Relaxed structures from a DFT study of Au on Si's site at the perfect 60° dislocation in Si (Fd-3m)

They can include metastable forms and reference structures, such as a clean host or a free molecule. Learned potentials proposed many of the starting structures, and made any amorphous part.

The defect in the dipole's cell (AuSi575, net moment 1 μB), relaxed in r2SCAN:
576
Lattice="18.2425 -18.9558 -1.0481 21.6862 18.9558 0.6063 0 0 15.3992" pbc="T T T"
Si 23.8 -0.397 -0.173
Si 25.943 0.457 -0.173
Si 17.621 -2.759 -0.062
Si 19.828 -16.201 0.012
Si 22.112 -15.4 0.023
Si 22.259 -5.918 0.05
Si 15.473 -3.597 0.007
Si 22.101 -3.552 -0.035
Si 24.308 -2.726 -0.013
Si 15.494 -15.428 0.073
Si 15.645 -13.077 0.137
Si 22.277 -13.03 0.072
Si 24.55 -12.263 0.111
Si 17.849 -12.247 0.09
Si 17.893 -9.887 0.107
Si 24.597 -9.866 0.108
Si 20.103 -9.081 0.082
Si 13.498 -6.836 0.145
Si 20.048 -6.717 0.05
Si 26.846 -6.629 0.121
Si 15.638 -5.95 0.087
Si 29.098 -3.256 0.139
Si 11.296 -3.184 0.142
Si 13.54 -9.153 0.175
Si 26.851 -9.059 0.165
Si 29.095 -5.724 0.183
Si 11.34 -9.888 0.342
Si 10.889 -0.936 0.33
Si 31.55 -2.613 0.372
Si 9.126 -6.152 0.479
Si 38.803 -0.425 0.52
Si 32.314 -0.325 0.534
Si 6.913 -6.798 0.598
Si 9.141 -3.865 0.586
Si 34.568 0.4 0.553
Si 34.963 2.741 0.735
Si 4.991 -2.751 0.755
Si 30.8 3.837 0.91
Si 33.027 6.763 0.884
Si 5.436 -0.414 0.97
Si 7.709 0.309 1.038
Si 1.152 0.41 0.977
Si 30.81 6.12 1.006
Si 8.4 2.62 1.133
Si 28.6 9.849 1.131
Si 29.168 0.732 1.221
Si 28.686 3.003 1.252
Si 10.839 3.294 1.341
Si 10.839 5.75 1.295
Si 26.466 6.748 1.282
Si 13.085 9.07 1.315
Si 26.413 9.081 1.277
Si 24.305 13.057 1.344
Si 17.672 5.915 1.43
Si 24.298 5.931 1.382
Si 13.091 6.642 1.358
Si 19.885 6.71 1.425
Si 19.835 9.073 1.398
Si 15.342 9.869 1.375
Si 22.048 9.875 1.37
Si 22.097 12.234 1.394
Si 15.39 12.264 1.377
Si 17.665 13.024 1.416
Si 24.46 15.411 1.418
Si 15.615 2.728 1.492
Si 22.303 2.749 1.531
Si 17.823 3.55 1.51
Si 24.454 3.583 1.462
Si 17.835 15.392 1.47
Si 20.121 16.189 1.479
Si 13.967 -0.457 1.674
Si 20.52 -0.411 1.727
Si 16.105 0.39 1.662
Si 22.693 0.407 1.736
Si 27.193 -0.307 1.778
Si 18.751 -3.566 1.88
Si 25.535 -3.502 1.942
Si 14.371 -2.808 1.926
Si 20.934 -2.757 1.869
Si 16.533 -16.235 1.977
Si 18.767 -15.399 1.951
Si 18.935 -13.038 2.005
Si 21.172 -12.236 1.998
Si 21.221 -9.868 2.007
Si 16.797 -9.096 2.037
Si 23.457 -9.078 2.023
Si 16.737 -6.743 2.012
Si 23.416 -6.699 1.986
Si 18.92 -5.926 1.968
Si 25.649 -5.883 2.023
Si 12.361 -3.91 2.047
Si 27.772 -2.618 2.009
Si 14.584 -12.261 2.07
Si 14.614 -9.925 2.096
Si 27.974 -9.91 2.11
Si 30.228 -6.601 2.134
Si 12.433 -6.193 2.123
Si 10.236 -9.169 2.304
Si 32.521 -5.873 2.252
Si 32.649 -3.488 2.297
Si 10.228 -6.869 2.365
Si 34.998 -2.758 2.36
Si 31.251 0.681 2.36
Si 5.866 -5.973 2.546
Si 8.123 -2.957 2.546
Si 35.543 -0.433 2.473
Si 37.8 0.381 2.475
Si 5.937 -3.645 2.647
Si 33.973 3.615 2.681
Si 10.841 -0.902 2.775
Si 31.771 2.936 2.774
Si 34.066 5.944 2.779
Si 2.194 -0.402 2.902
Si 4.481 0.404 2.938
Si 8.564 -0.674 2.958
Si 4.956 2.743 2.996
Si 29.718 6.822 2.973
Si 29.696 9.124 3.033
Si 7.301 3.468 3.06
Si 7.421 5.861 3.093
Si 27.569 5.987 3.199
Si 9.708 6.607 3.196
Si 11.961 9.917 3.219
Si 25.321 9.903 3.198
Si 25.351 12.236 3.246
Si 12.144 2.627 3.321
Si 27.674 3.648 3.282
Si 14.281 5.883 3.304
Si 16.516 6.697 3.341
Si 23.192 6.725 3.305
Si 16.479 9.077 3.308
Si 23.138 9.078 3.286
Si 18.719 9.862 3.323
Si 18.773 12.23 3.337
Si 21.015 13.028 3.33
Si 25.56 2.786 3.398
Si 14.389 3.499 3.381
Si 21.168 3.56 3.435
Si 21.006 5.918 3.353
Si 21.192 15.389 3.393
Si 23.436 16.216 3.372
Si 12.681 0.307 3.502
Si 18.985 2.751 3.455
Si 17.209 -0.422 3.63
Si 19.37 0.403 3.622
Si 23.909 -0.394 3.679
Si 26.076 0.478 3.685
Si 22.102 -3.553 3.815
Si 17.629 -2.765 3.795
Si 24.317 -2.74 3.836
Si 19.83 -16.199 3.865
Si 15.479 -15.431 3.91
Si 22.11 -15.394 3.874
Si 22.275 -13.028 3.922
Si 17.846 -12.251 3.938
Si 20.102 -9.084 3.93
Si 20.047 -6.719 3.897
Si 15.638 -5.956 3.942
Si 22.259 -5.92 3.897
Si 15.483 -3.602 3.852
Si 11.218 -3.002 3.856
Si 15.637 -13.077 3.976
Si 24.547 -12.263 3.96
Si 17.891 -9.891 3.956
Si 24.593 -9.87 3.957
Si 26.848 -9.069 4.017
Si 13.511 -6.874 4.049
Si 26.838 -6.644 3.972
Si 29.091 -5.756 4.036
Si 29.08 -3.309 3.987
Si 13.545 -9.185 4.054
Si 11.339 -9.908 4.196
Si 31.516 -2.645 4.21
Si 9.135 -6.102 4.317
Si 32.119 -0.323 4.28
Si 6.921 -6.763 4.442
Si 9.134 -3.803 4.411
Si 38.824 -0.435 4.386
Si 34.444 0.405 4.36
Si 5.016 -2.754 4.62
Si 34.94 2.735 4.572
Si 33.02 6.74 4.738
Si 1.147 0.414 4.828
Si 30.809 3.78 4.771
Si 5.535 -0.427 4.861
Si 30.806 6.078 4.859
Si 7.879 0.288 4.976
Si 8.432 2.626 4.994
Si 28.6 9.885 4.978
Si 10.845 5.754 5.15
Si 26.437 6.824 5.088
Si 26.401 9.14 5.103
Si 10.854 3.302 5.199
Si 24.297 5.938 5.223
Si 13.095 6.645 5.209
Si 13.086 9.071 5.165
Si 19.835 9.075 5.248
Si 15.344 9.865 5.227
Si 22.048 9.878 5.218
Si 22.098 12.237 5.245
Si 15.393 12.257 5.231
Si 24.313 13.05 5.198
Si 15.602 2.729 5.338
Si 28.721 2.954 5.27
Si 24.446 3.585 5.307
Si 17.668 5.914 5.279
Si 19.882 6.71 5.274
Si 17.668 13.016 5.268
Si 17.841 15.381 5.324
Si 24.476 15.407 5.279
Si 20.124 16.182 5.331
Si 22.296 2.753 5.369
Si 17.816 3.546 5.357
Si 13.832 -0.502 5.496
Si 15.995 0.379 5.494
Si 22.7 0.41 5.542
Si 20.537 -0.412 5.554
Si 18.755 -3.57 5.733
Si 20.936 -2.759 5.717
Si 27.241 -0.322 5.674
Si 16.518 -16.234 5.819
Si 18.759 -15.404 5.8
Si 23.413 -6.702 5.837
Si 18.927 -5.929 5.818
Si 12.289 -3.741 5.809
Si 25.534 -3.505 5.796
Si 14.373 -2.81 5.763
Si 18.93 -13.042 5.855
Si 14.598 -12.276 5.925
Si 21.168 -12.24 5.85
Si 21.217 -9.871 5.858
Si 16.802 -9.096 5.888
Si 23.455 -9.082 5.874
Si 16.744 -6.741 5.863
Si 12.386 -6.066 5.938
Si 25.647 -5.887 5.876
Si 27.782 -2.638 5.861
Si 14.631 -9.951 5.956
Si 27.974 -9.91 5.962
Si 30.228 -6.607 5.99
Si 10.24 -9.149 6.143
Si 32.519 -5.872 6.101
Si 32.643 -3.484 6.142
Si 10.22 -6.846 6.204
Si 34.991 -2.758 6.202
Si 35.483 -0.424 6.281
Si 37.766 0.383 6.304
Si 31.38 0.65 6.264
Si 5.882 -5.964 6.404
Si 8.185 -2.954 6.42
Si 29.096 0.872 6.396
Si 5.982 -3.633 6.512
Si 34.007 3.622 6.539
Si 31.819 2.937 6.638
Si 34.078 5.948 6.631
Si 2.174 -0.402 6.74
Si 4.442 0.413 6.753
Si 4.955 2.746 6.839
Si 29.71 6.844 6.806
Si 8.768 -0.729 6.916
Si 7.3 3.481 6.902
Si 7.419 5.869 6.939
Si 29.702 9.143 6.87
Si 27.504 6.162 7.026
Si 9.707 6.611 7.047
Si 27.571 3.88 7.066
Si 23.193 6.734 7.149
Si 23.14 9.085 7.134
Si 11.962 9.914 7.073
Si 25.329 9.897 7.062
Si 25.364 12.236 7.104
Si 12.147 2.597 7.18
Si 25.552 2.795 7.234
Si 14.386 3.489 7.235
Si 14.278 5.876 7.157
Si 21.008 5.918 7.201
Si 16.513 6.693 7.193
Si 16.478 9.073 7.161
Si 18.718 9.859 7.175
Si 18.771 12.227 7.192
Si 21.012 13.024 7.182
Si 21.184 15.384 7.246
Si 23.424 16.214 7.217
Si 18.983 2.751 7.3
Si 21.166 3.559 7.279
Si 17.201 -0.418 7.439
Si 12.746 0.281 7.426
Si 19.373 0.402 7.442
Si 23.81 -0.398 7.507
Si 25.951 0.446 7.494
Si 17.619 -2.76 7.637
Si 19.827 -16.204 7.715
Si 22.111 -15.403 7.725
Si 22.257 -5.922 7.749
Si 15.472 -3.598 7.706
Si 22.099 -3.556 7.664
Si 24.306 -2.734 7.682
Si 15.49 -15.434 7.769
Si 15.64 -13.083 7.836
Si 22.276 -13.033 7.773
Si 17.846 -12.251 7.79
Si 24.549 -12.267 7.813
Si 17.89 -9.891 7.807
Si 24.594 -9.871 7.809
Si 20.101 -9.084 7.782
Si 13.498 -6.835 7.844
Si 20.046 -6.721 7.75
Si 26.84 -6.641 7.824
Si 15.639 -5.951 7.786
Si 29.09 -3.296 7.844
Si 11.297 -3.181 7.842
Si 13.541 -9.152 7.874
Si 26.849 -9.067 7.868
Si 29.093 -5.749 7.89
Si 11.342 -9.883 8.04
Si 10.889 -0.933 8.031
Si 31.536 -2.632 8.064
Si 9.127 -6.146 8.18
Si 38.792 -0.426 8.235
Si 32.225 -0.326 8.19
Si 34.502 0.396 8.238
Si 6.913 -6.79 8.3
Si 9.142 -3.86 8.286
Si 34.959 2.73 8.429
Si 4.992 -2.752 8.456
Si 30.8 3.843 8.59
Si 33.028 6.768 8.578
Si 5.438 -0.415 8.672
Si 7.711 0.309 8.739
Si 1.147 0.407 8.685
Si 30.813 6.128 8.692
Si 29.04 0.919 8.848
Si 8.401 2.62 8.834
Si 28.597 9.86 8.833
Si 28.635 3.169 8.969
Si 10.84 3.294 9.042
Si 10.84 5.75 8.997
Si 26.43 6.817 8.998
Si 13.085 9.069 9.018
Si 26.396 9.132 8.987
Si 24.308 13.052 9.045
Si 24.432 3.597 9.14
Si 17.672 5.916 9.129
Si 24.284 5.945 9.073
Si 13.092 6.642 9.06
Si 19.885 6.71 9.123
Si 19.836 9.073 9.098
Si 15.342 9.868 9.079
Si 22.049 9.874 9.07
Si 22.098 12.233 9.095
Si 15.389 12.264 9.085
Si 17.665 13.024 9.121
Si 24.462 15.406 9.119
Si 15.615 2.729 9.191
Si 22.287 2.754 9.219
Si 17.822 3.55 9.207
Si 17.83 15.392 9.178
Si 20.118 16.187 9.184
Si 13.968 -0.457 9.374
Si 20.505 -0.413 9.41
Si 27.168 -0.282 9.442
Si 16.105 0.391 9.361
Si 22.671 0.412 9.404
Si 18.748 -3.567 9.578
Si 25.537 -3.487 9.641
Si 14.372 -2.808 9.626
Si 20.93 -2.757 9.565
Si 16.524 -16.237 9.677
Si 18.761 -15.4 9.65
Si 18.933 -13.039 9.704
Si 21.171 -12.235 9.698
Si 21.221 -9.867 9.707
Si 16.795 -9.098 9.737
Si 23.458 -9.074 9.723
Si 16.735 -6.745 9.712
Si 23.418 -6.694 9.686
Si 18.919 -5.927 9.667
Si 25.651 -5.872 9.724
Si 12.361 -3.91 9.746
Si 27.777 -2.593 9.7
Si 14.58 -12.263 9.769
Si 14.612 -9.927 9.795
Si 27.973 -9.911 9.813
Si 30.225 -6.603 9.844
Si 12.434 -6.193 9.822
Si 10.236 -9.168 10.002
Si 32.515 -5.865 9.958
Si 32.631 -3.474 10.007
Si 31.15 0.712 10.003
Si 10.229 -6.867 10.065
Si 34.98 -2.753 10.063
Si 5.866 -5.973 10.25
Si 8.124 -2.956 10.247
Si 35.47 -0.419 10.177
Si 37.754 0.384 10.177
Si 5.939 -3.645 10.349
Si 31.768 2.932 10.449
Si 33.97 3.611 10.367
Si 10.844 -0.902 10.477
Si 34.06 5.94 10.472
Si 2.197 -0.405 10.604
Si 4.483 0.403 10.64
Si 8.566 -0.674 10.66
Si 4.957 2.742 10.697
Si 29.716 6.822 10.665
Si 29.698 9.125 10.73
Si 7.301 3.467 10.762
Si 7.421 5.861 10.794
Si 27.54 6.061 10.904
Si 9.708 6.607 10.898
Si 11.96 9.915 10.924
Si 25.315 9.914 10.92
Si 12.145 2.626 11.021
Si 27.625 3.74 10.976
Si 14.283 5.882 11.005
Si 16.518 6.695 11.043
Si 23.188 6.727 11.007
Si 16.481 9.075 11.011
Si 23.136 9.079 10.988
Si 18.721 9.86 11.024
Si 18.774 12.228 11.039
Si 25.348 12.243 10.958
Si 21.016 13.026 11.032
Si 25.527 2.826 11.075
Si 14.391 3.498 11.082
Si 21.164 3.56 11.133
Si 21.002 5.918 11.055
Si 21.193 15.386 11.094
Si 23.438 16.212 11.073
Si 12.684 0.306 11.203
Si 18.982 2.75 11.154
Si 17.212 -0.422 11.329
Si 23.856 -0.383 11.345
Si 19.374 0.404 11.319
Si 25.997 0.512 11.316
Si 22.102 -3.547 11.512
Si 17.628 -2.766 11.494
Si 24.312 -2.719 11.529
Si 19.827 -16.198 11.563
Si 15.47 -15.431 11.608
Si 22.108 -15.393 11.573
Si 22.275 -13.026 11.621
Si 17.845 -12.251 11.637
Si 20.103 -9.081 11.63
Si 20.049 -6.716 11.597
Si 15.635 -5.96 11.641
Si 22.261 -5.914 11.596
Si 15.482 -3.604 11.551
Si 11.219 -3.003 11.556
Si 15.634 -13.075 11.675
Si 24.547 -12.26 11.66
Si 17.891 -9.889 11.655
Si 24.594 -9.865 11.657
Si 26.848 -9.062 11.718
Si 13.507 -6.881 11.748
Si 26.838 -6.634 11.673
Si 29.084 -5.74 11.739
Si 29.074 -3.283 11.687
Si 13.538 -9.193 11.753
Si 11.33 -9.924 11.893
Si 31.491 -2.612 11.917
Si 9.136 -6.104 12.018
Si 31.976 -0.258 12.007
Si 6.923 -6.768 12.143
Si 9.134 -3.805 12.111
Si 38.811 -0.431 12.074
Si 34.362 0.424 12.078
Si 5.017 -2.753 12.322
Si 34.925 2.743 12.272
Si 30.79 3.738 12.446
Si 33.007 6.719 12.433
Si 1.139 0.415 12.52
Si 30.788 6.045 12.546
Si 5.539 -0.427 12.561
Si 7.881 0.288 12.677
Si 8.434 2.626 12.695
Si 28.602 9.878 12.68
Si 28.702 2.832 12.815
Si 26.437 6.821 12.822
Si 26.402 9.139 12.823
Si 10.855 3.302 12.9
Si 10.846 5.754 12.85
Si 24.293 5.941 12.928
Si 13.095 6.644 12.91
Si 13.087 9.071 12.867
Si 15.343 9.867 12.928
Si 22.049 9.874 12.923
Si 22.099 12.235 12.947
Si 15.391 12.261 12.932
Si 24.312 13.052 12.908
Si 15.604 2.727 13.04
Si 24.437 3.589 13.012
Si 17.669 5.911 12.981
Si 19.883 6.707 12.978
Si 19.835 9.072 12.95
Si 17.667 13.019 12.967
Si 17.835 15.384 13.021
Si 24.476 15.408 12.983
Si 20.12 16.184 13.028
Si 22.289 2.757 13.071
Si 17.819 3.543 13.06
Si 13.836 -0.504 13.197
Si 16 0.378 13.196
Si 22.703 0.416 13.248
Si 20.539 -0.408 13.258
Si 27.068 -0.233 13.304
Si 18.757 -3.566 13.432
Si 20.938 -2.754 13.417
Si 16.514 -16.231 13.517
Si 18.757 -15.4 13.497
Si 21.171 -12.233 13.549
Si 23.424 -6.68 13.537
Si 18.929 -5.924 13.518
Si 12.288 -3.746 13.509
Si 25.547 -3.448 13.491
Si 14.373 -2.813 13.463
Si 27.8 -2.533 13.547
Si 18.932 -13.038 13.553
Si 14.609 -12.26 13.625
Si 21.223 -9.862 13.557
Si 16.807 -9.088 13.587
Si 23.462 -9.067 13.573
Si 16.747 -6.736 13.562
Si 12.383 -6.072 13.638
Si 25.661 -5.851 13.575
Si 14.637 -9.939 13.656
Si 27.975 -9.906 13.661
Si 30.226 -6.596 13.688
Si 10.237 -9.162 13.842
Si 32.517 -5.858 13.797
Si 32.638 -3.465 13.839
Si 10.218 -6.857 13.903
Si 34.989 -2.75 13.898
Si 35.474 -0.416 13.965
Si 37.761 0.387 13.993
Si 5.883 -5.967 14.105
Si 8.185 -2.956 14.12
Si 31.443 0.75 14.096
Au 29.064 0.801 14.136
Si 5.982 -3.636 14.212
Si 34.033 3.658 14.241
Si 31.842 3.015 14.349
Si 34.092 5.973 14.333
Si 2.174 -0.399 14.431
Si 4.442 0.415 14.448
Si 4.955 2.748 14.537
Si 29.716 6.817 14.503
Si 8.767 -0.731 14.616
Si 7.301 3.483 14.601
Si 7.42 5.871 14.638
Si 29.699 9.122 14.568
Si 27.629 3.73 14.719
Si 27.541 6.047 14.707
Si 9.708 6.613 14.745
Si 23.142 9.08 14.839
Si 11.961 9.921 14.771
Si 25.332 9.892 14.776
Si 25.366 12.232 14.812
Si 12.147 2.595 14.88
Si 25.545 2.793 14.941
Si 14.387 3.488 14.935
Si 14.279 5.874 14.857
Si 21.011 5.915 14.907
Si 16.513 6.691 14.893
Si 23.197 6.727 14.86
Si 16.478 9.071 14.859
Si 18.717 9.859 14.874
Si 18.77 12.226 14.889
Si 21.011 13.024 14.881
Si 21.184 15.384 14.941
Si 23.422 16.218 14.915
Si 18.987 2.75 15.006
Si 21.173 3.555 14.99
Si 17.209 -0.417 15.144
Si 12.746 0.279 15.125
Si 19.384 0.403 15.152
